Q: What does OFR2 give for Ir2MnTa in P4/mmm (ferromagnetic alignment)?
A: The max. atomic spin moment ms is 2.225 Bohr magnetons.

Task: estimate the PET-MAD-S 1.6 (machine-learned potential) result for Cd6Zn2Se5Te3 in P3m1.
Answer: lowest Γ-point phonon frequency excluding acoustic modes (imaginary reported as negative) 14.76 cm^-1

Task: estimate the HSE12s result for Y6WO12 in R-3 (+2% uniaxial strain along [0001], other dimensions held).
Answer: theoretical lowest direct band-gap energy E_dir 4.909 eV

Q: What does rVV10 give for C5H12S4 in I-4 (remark: doubtful)?
A: The conduction-band effective mass is 1.50 m_0.

Task: estimate the MACE-MPA-0 (machine-learned potential) result for Al4Ni3Pt in Im-3m.
Answer: longitudinal sound velocity vl (polycrystalline) 5.516 km/s, aggregate shear-wave velocity VS 2.431 km/s and θD from elastic constants 349.2 K

Q: What does SOGGA give for Ag2SbOF5 in Imm2?
A: The conduction-band effective mass is 0.52 m_0.

Task: estimate the r²SCAN0 result for CuGeF4 in C2/c.
Answer: max. atomic spin moment ms 0.850 Bohr magnetons

Q: What does DFT (r2SCAN) give for Ni4Y3Ge4 in Immm?
A: The V/N is 17 A^3/atom.

Task: estimate the optPBE-vdW result for Ga2Nb6C in I4/mmm.
Answer: formation energy from the elements -0.2 eV atom⁻¹

Q: What does vdW-DF-cx give for LaFI2 in R3m?
A: The V/N is 31 A^3/atom.

Task: estimate the GW (G0W0@PBE) result for CuPt-ordered Ga2PAs in R3m (at a pressure of 0.5 GPa).
Answer: theoretical band gap Eg 1.9 eV
Measurements on GaP0.5As0.5 (alloy, F-43m) at ambient pressure find a band gap of 2.05 eV.

Q: What does vdW-DF3-opt1 give for In6AlSb7 in R3?
A: The VRH shear modulus G is 19.96 GPa, the VRH Young's modulus is 51.88 GPa, the second-order elastic constant C11 is 73.78 GPa, the second-order elastic constant C12 is 30.22 GPa, the second-order elastic constant C13 is 25.76 GPa and the second-order elastic constant C33 is 77.69 GPa.

Q: What does rVV10 give for C6H6O4 in P21 (at a pressure of 1 GPa)?
A: The conduction-band effective mass is 2.18 m_0.

Task: estimate the DFT (r2SCAN) result for cesium hexachlorocerate(IV) in Fm-3m.
Answer: bulk modulus 11 GPa

Task: estimate the MS0 result for Zr4N5 in I4/m (+0.8% isotropic strain within the (001) plane).
Answer: theoretical band gap Eg 0.0 eV

Task: estimate the OFR2 result for MoTi2CrN4 in R3m (remark: doubtful: it includes the strain energy of another functional's geometry).
Answer: formation energy from the elements -1.3 eV atom⁻¹